Simulation summary

## Re migration along the Σ5 (210)[001] symmetric tilt grain boundary in fcc Ir
r2SCAN results
remark: this method missed its lab check
substitutional Re energy relative to the most stable Re site there: 0.00 eV
energy of the Re_Ir–V_Ir pair relative to the most stable Re state there: 1.20 eV
excess energy of interstitial or interstitialcy Re over the most favorable Re state there: 1.92 eV